gas-phase DEA channel Ni(CO)$_3$(PH$_3$) + e⁻ → Ni(CO)$_3$⁻ + PH$_3$ | r2SCAN-D4//ωB97X-D3(BJ) (remark: not checked against measurements; the double hybrid and the other functionals disagree) | thermodynamic energy threshold E$_{thr}$ at 0 K -0.35 eV
the gas-phase dissociative electron attachment e⁻ + HfH(vinyl)3 → Hf(vinyl)3 + H⁻ | CCSD(T)//ωB97X-D3(BJ) (remark: not checked against measurements) | thermodynamic energy threshold E$_{thr}$ at 0 K 2.62 eV